{"compound": "F penetration into Al-terminated θ-CuAl2(001)", "system": "1.4 F atoms/nm², from its most stable site up to 2.15 Å deep to that 2.15 to 5 Å deep", "method": "BEEF-vdW + harmonic transition-state theory on rescaled rev-vdW-DF2 geometries and vibrations", "remark": "not checked against measurements", "log10 k (k in s⁻¹) at 200 °C": 7.8, "log10 k (k in s⁻¹) at 300 °C": 8.7, "log10 k (k in s⁻¹) at 400 °C": 9.3}
{"compound": "upward diffusion of subsurface fluorine at the Si/Ti-terminated (0001) facet of Ti5Si3", "system": "2.1 F atoms/nm², from its most stable site up to 2.15 Å deep to that on the surface", "method": "r²SCAN+rVV10 + harmonic transition-state theory on rescaled rev-vdW-DF2 geometries and vibrations", "remark": "not checked against measurements; the slab may have a lower magnetic state; not fully relaxed", "log10 k (k in s⁻¹) at 200 °C": 6.5, "log10 k (k in s⁻¹) at 300 °C": 7.5, "log10 k (k in s⁻¹) at 400 °C": 8.2}
{"compound": "fluorinated silicate glass (SiOF) containing 7 at.% F (Si36F8O68 cell)", "system": "reaction Si-O + H2S → Si-SH + H-O of one molecule with one Si-O bond, at one 1.59 Å bond picked as typical, with the attacked Si bonded to 1 F and 3 O, and the leaving O to 2 Si at an angle of 153° to the bond", "method": "transition-state theory on r²SCAN+rVV10", "remark": "not checked against measurements; the glass is a bond-switching model; may be several orders of magnitude too high; rough, as the saddle's unstable mode wasn't resolved; the attacked bond doesn't fully break; no tunnelling or back reaction", "log10 of the first-order rate constant in s⁻¹ at 25 °C for a molecule adjacent to the bond": -27.9, "log10 of the reaction rate per bond in s⁻¹ at 25 °C, in equilibrium with the gas at 1 bar": -31.2}
{"compound": "hydrogenated amorphous silicon carbonitride (SiCN:H) with 21% H (modelled as Si46N32C26H28)", "system": "reaction Si-N + HCl → Si-Cl + H-N of one molecule with one Si-N bond, at one 1.71 Å bond picked for a low transition state and as typical, with the attacked Si bonded to 1 H and 3 N, and the leaving N to 1 H and 2 Si at angles of 92° and 131° to the bond", "method": "transition-state theory on r²SCAN+rVV10", "remark": "not checked against measurements; the glass is a bond-switching model; this glass's gap and easiest reactions may be those of defects; the highest of 2 saddles; the attacked bond doesn't fully break; no tunnelling or back reaction", "log10 of the first-order rate constant in s⁻¹ at 400 °C for a molecule adjacent to the bond": 11.5, "log10 of the reaction rate per bond in s⁻¹ at 400 °C, in equilibrium with the gas at 1 bar": 8.5, "log10 of the first-order rate constant in s⁻¹ at 900 °C for a molecule adjacent to the bond": 11.9, "log10 of the reaction rate per bond in s⁻¹ at 900 °C, in equilibrium with the gas at 1 bar": 7.3}
{"compound": "BPSG (Si28B6P4O75 model, Si:B:P = 14:3:2)", "system": "reaction P=O + H2 → P(H)-OH of one molecule with one P=O bond, at one 1.45 Å bond picked as typical, with the attacked P bonded to O at 1.45, O at 1.56, O at 1.56 and O at 1.58 Å, and the double bond's O to 1 P", "method": "transition-state theory on r²SCAN+rVV10", "remark": "not checked against measurements; the glass is a bond-switching model; may be several orders of magnitude too high; no tunnelling or back reaction", "log10 of the first-order rate constant in s⁻¹ at 25 °C for a molecule adjacent to the bond": -18.3, "log10 of the reaction rate per bond in s⁻¹ at 25 °C, in equilibrium with the gas at 1 bar": -30.6}
{"compound": "inward diffusion of H at the Co/Si-terminated CoSi2(110) surface", "system": "the most weakly bound atom of an adsorbed layer of 9.9 H atoms/nm² (8 per cell), with the others left on the surface, from its most stable site on the surface to that up to 2.15 Å deep, no tunneling", "method": "r²SCAN+rVV10 + harmonic transition-state theory on rescaled rev-vdW-DF2 geometries and vibrations", "remark": "not checked against measurements; metastable, as a structure with another adatom moved lies lower; rough, as the saddle is mainly a motion of other atoms; the saddle leads to a state with another adatom moved", "log10 k (k in s⁻¹) at 200 °C": -2.0, "log10 k (k in s⁻¹) at 300 °C": 0.7, "log10 k (k in s⁻¹) at 400 °C": 2.6}
{"compound": "amorphous SiBCN with 8% H (modelled as Si28B24N54C8H10)", "system": "reaction B-N + CH3OH → B-OCH3 + H-N of one molecule with one B-N bond, at one 1.44 Å bond picked as typical, with the attacked B bonded to 2 N and 1 C, and the leaving N to 2 B and 1 Si at angles of 117° and 121° to the bond", "method": "transition-state theory on r²SCAN+rVV10", "remark": "not checked against measurements; the glass is a bond-switching model; other bonds change too; this glass's gap and easiest reactions may be those of defects; may be several orders of magnitude too high; the attacked bond doesn't fully break; no tunnelling or back reaction", "log10 of the first-order rate constant in s⁻¹ at 25 °C for a molecule adjacent to the bond": -17.4}
{"compound": "inward migration of O at the NiAl(100) surface with Al termination", "system": "the most weakly bound atom of an adsorbed layer of 10.6 O atoms/nm² (7 per cell), with the others left on the surface, from its most stable site on the surface to that up to 2.15 Å deep", "method": "r²SCAN+rVV10 + harmonic transition-state theory on rescaled rev-vdW-DF2 geometries and vibrations", "remark": "not checked against measurements; the layer reconstructs the surface, and other reconstructions may be lower; metastable, as a structure with a displaced host atom lies lower; a whole plane shifted sideways, so it may depend on the slab's size; rough, as the saddle is mainly a motion of other atoms; the saddle leads to a state with a displaced host atom", "log10 k (k in s⁻¹) at 200 °C": -3.6, "log10 k (k in s⁻¹) at 300 °C": -0.7, "log10 k (k in s⁻¹) at 400 °C": 1.3}
{"compound": "inward F diffusion at the ε-TaN(10-11) surface with N termination", "system": "1.2 F atoms/nm², from its most stable site on the surface to that up to 2.15 Å deep", "method": "rev-vdW-DF2 + harmonic transition-state theory", "remark": "not checked against measurements; rough, as the saddle is mainly a motion of other atoms; the saddle leads to a state with a displaced host atom", "log10 k (k in s⁻¹) at 200 °C": -40.1, "log10 k (k in s⁻¹) at 300 °C": -31.0, "log10 k (k in s⁻¹) at 400 °C": -24.6}
{"compound": "diffusion of subsurface B toward the Si-terminated NiSi2(111) surface", "system": "2.0 B atoms/nm², from its most stable site up to 2.58 Å deep to that on the surface", "method": "RPBE + harmonic transition-state theory on rescaled rev-vdW-DF2 geometries and vibrations", "remark": "not checked against measurements; a host atom moved far off its site; metastable, as a structure with a displaced host atom lies lower; a lower route may have been missed; a lower minimum on the inner side makes the barrier from there higher; rough, as the saddle is mainly a motion of other atoms; the saddle leads to a state with a displaced host atom", "log10 k (k in s⁻¹) at 200 °C": 9.9, "log10 k (k in s⁻¹) at 300 °C": 10.4, "log10 k (k in s⁻¹) at 400 °C": 10.8}
{"compound": "inward diffusion of C at the Al-terminated γ-TiAl(110) surface", "system": "indices of the four-atom cell, 1.5 C atoms/nm², from its most stable site on the surface to that up to 2.15 Å deep", "method": "RPBE + harmonic transition-state theory on rescaled rev-vdW-DF2 geometries and vibrations", "remark": "not checked against measurements", "log10 k (k in s⁻¹) at 200 °C": -1.7, "log10 k (k in s⁻¹) at 300 °C": 0.9, "log10 k (k in s⁻¹) at 400 °C": 2.7}
{"compound": "amorphous Ga2O3", "system": "reaction Ga-O + H2 → Ga-H + H-O of one molecule with one Ga-O bond, at one 1.78 Å bond picked for a low transition state and for a low product, with the attacked Ga bonded to 4 O, and the leaving O to 2 Ga at an angle of 140° to the bond", "method": "transition-state theory on r²SCAN+rVV10", "remark": "not checked against measurements; a learned potential made the glass; may be several orders of magnitude too high; the search is unsure in glasses with a metal; reducing the cations instead may be far more favourable; the attacked bond doesn't fully break; no tunnelling or back reaction", "log10 of the first-order rate constant in s⁻¹ at 25 °C for a molecule adjacent to the bond": 7.8, "log10 of the reaction rate per bond in s⁻¹ at 25 °C, in equilibrium with the gas at 1 bar": -3.9}
{"compound": "N migration toward the surface in the Si/Ti-terminated C54-TiSi2(131) slab", "system": "axes a < b < c, the most weakly bound atom of an adsorbed layer of 9.5 N atoms/nm² (7 per cell), with the others left on the surface, from its most stable site up to 2.15 Å deep to that on the surface", "method": "BEEF-vdW + harmonic transition-state theory on rescaled rev-vdW-DF2 geometries and vibrations", "remark": "not checked against measurements; the layer reconstructs the surface, and other reconstructions may be lower; a lower route may have been missed", "log10 k (k in s⁻¹) at 200 °C": -9.0, "log10 k (k in s⁻¹) at 300 °C": -5.2, "log10 k (k in s⁻¹) at 400 °C": -2.4}
{"compound": "N penetration into W(110)", "system": "the most weakly bound atom of an adsorbed layer of 10.5 N atoms/nm² (6 per cell), with the others left on the surface, from its most stable site on the surface to that up to 2.15 Å deep", "method": "BEEF-vdW + harmonic transition-state theory on rescaled rev-vdW-DF2 geometries and vibrations", "remark": "not checked against measurements; the saddle leads to a state with another adatom moved", "log10 k (k in s⁻¹) at 200 °C": -7.6, "log10 k (k in s⁻¹) at 300 °C": -4.0, "log10 k (k in s⁻¹) at 400 °C": -1.5}
{"compound": "inward diffusion of P at the Ni/Si-terminated NiSi(111) surface", "system": "axes b < a < c, 1.3 P atoms/nm², from its most stable site on the surface to that up to 2.15 Å deep", "method": "r²SCAN+rVV10 + harmonic transition-state theory on rescaled rev-vdW-DF2 geometries and vibrations", "remark": "not checked against measurements; the saddle leads to a state with a displaced host atom", "log10 k (k in s⁻¹) at 200 °C": -26.4, "log10 k (k in s⁻¹) at 300 °C": -19.6, "log10 k (k in s⁻¹) at 400 °C": -14.8}
{"compound": "ZnSnO3 (amorphous)", "system": "reaction Zn-O + H2 → Zn-H + H-O of one molecule with one Zn-O bond, at one 2.06 Å bond picked as typical, with the attacked Zn bonded to 5 O, and the leaving O to 2 Sn and 2 Zn at angles of 104°, 109° and 110° to the bond", "method": "transition-state theory on r²SCAN+rVV10", "remark": "not checked against measurements; a learned potential made the glass; the search is unsure in glasses with a metal; reducing the cations instead may be far more favourable; the attacked bond doesn't fully break; a higher saddle may lie on the way; no tunnelling or back reaction", "log10 of the first-order rate constant in s⁻¹ at 400 °C for a molecule adjacent to the bond": 7.0, "log10 of the reaction rate per bond in s⁻¹ at 400 °C, in equilibrium with the gas at 1 bar": -5.7, "log10 of the first-order rate constant in s⁻¹ at 900 °C for a molecule adjacent to the bond": 9.3, "log10 of the reaction rate per bond in s⁻¹ at 900 °C, in equilibrium with the gas at 1 bar": -0.5}
{"compound": "F migration toward the surface in the Ni-terminated δ-Ni2Si(100) slab", "system": "axes b < a < c, 1.9 F atoms/nm², from its most stable site up to 2.15 Å deep to that on the surface", "method": "RPBE + harmonic transition-state theory on rescaled rev-vdW-DF2 geometries and vibrations", "remark": "not checked against measurements; rough, as the saddle is mainly a motion of other atoms; the saddle leads to a state with a displaced host atom", "log10 k (k in s⁻¹) at 200 °C": 9.9, "log10 k (k in s⁻¹) at 300 °C": 10.4, "log10 k (k in s⁻¹) at 400 °C": 10.8}
{"compound": "inward diffusion of H at the Si-terminated MnP-type RhSi(011) surface", "system": "axes b < a < c, the most weakly bound atom of an adsorbed layer of 10.1 H atoms/nm² (8 per cell), with the others left on the surface, from its most stable site on the surface to that up to 2.15 Å deep, no tunneling", "method": "BEEF-vdW + harmonic transition-state theory on rescaled rev-vdW-DF2 geometries and vibrations", "remark": "not checked against measurements", "log10 k (k in s⁻¹) at 200 °C": 2.0, "log10 k (k in s⁻¹) at 300 °C": 3.8, "log10 k (k in s⁻¹) at 400 °C": 5.2}
{"compound": "outward hopping of atomic C at the Ru(10-11) facet", "system": "1.5 C atoms/nm², from its most stable site up to 2.15 Å deep to that on the surface", "method": "BEEF-vdW + harmonic transition-state theory on rescaled rev-vdW-DF2 geometries and vibrations", "remark": "the same calculation in rev-vdW-DF2 missed its lab check", "log10 k (k in s⁻¹) at 200 °C": 12.7, "log10 k (k in s⁻¹) at 300 °C": 12.7, "log10 k (k in s⁻¹) at 400 °C": 12.8}
{"compound": "outward diffusion of F at the Si-terminated hexagonal MoSi2(10-11) surface", "system": "the most weakly bound atom of an adsorbed layer of 9.8 F atoms/nm² (7 per cell), with the others left on the surface, from its most stable site 2.15 to 4.3 Å deep to that up to 2.15 Å deep", "method": "BEEF-vdW + harmonic transition-state theory on rescaled rev-vdW-DF2 geometries and vibrations", "remark": "not checked against measurements; metastable, as a structure with a displaced host atom lies lower", "log10 k (k in s⁻¹) at 200 °C": 6.7, "log10 k (k in s⁻¹) at 300 °C": 7.8, "log10 k (k in s⁻¹) at 400 °C": 8.5}
{"compound": "InGaZnO4 (amorphous)", "system": "reaction In-O + H2 → In-H + H-O of one molecule with one In-O bond, at one 2.18 Å bond picked as typical, with the attacked In bonded to 5 O, and the leaving O to 1 Ga, 1 Zn and 1 In at angles of 114° and 126° to the bond", "method": "transition-state theory on r²SCAN+rVV10", "remark": "not checked against measurements; a learned potential made the glass; may be several orders of magnitude too high; the search is unsure in glasses with a metal; reducing the cations instead may be far more favourable; no tunnelling or back reaction", "log10 of the first-order rate constant in s⁻¹ at 25 °C for a molecule adjacent to the bond": 6.4, "log10 of the reaction rate per bond in s⁻¹ at 25 °C, in equilibrium with the gas at 1 bar": -22.0}
{"compound": "outward diffusion of B at the ferromagnetic Ni(111) surface", "system": "2.1 B atoms/nm², from its most stable site 2.15 to 4.3 Å deep to that up to 2.15 Å deep", "method": "BEEF-vdW + harmonic transition-state theory on rescaled rev-vdW-DF2 geometries and vibrations", "remark": "not checked against measurements", "log10 k (k in s⁻¹) at 200 °C": -1.2, "log10 k (k in s⁻¹) at 300 °C": 1.3, "log10 k (k in s⁻¹) at 400 °C": 3.1}
{"compound": "inward diffusion of S at the Cu(100) surface", "system": "1.7 S atoms/nm², from its most stable site on the surface to that 2.15 to 4.3 Å deep", "method": "RPBE + harmonic transition-state theory on rescaled rev-vdW-DF2 geometries and vibrations", "remark": "not checked against measurements; the saddle leads to a state with a displaced host atom", "log10 k (k in s⁻¹) at 200 °C": -30.3, "log10 k (k in s⁻¹) at 300 °C": -22.8, "log10 k (k in s⁻¹) at 400 °C": -17.6}
{"compound": "outward diffusion of B at the stepped Rh(211) surface", "system": "1.4 B atoms/nm², from its most stable site up to 2.15 Å deep to that on the surface", "method": "RPBE + harmonic transition-state theory on rescaled rev-vdW-DF2 geometries and vibrations", "remark": "not checked against measurements", "log10 k (k in s⁻¹) at 200 °C": 7.3, "log10 k (k in s⁻¹) at 300 °C": 8.4, "log10 k (k in s⁻¹) at 400 °C": 9.1}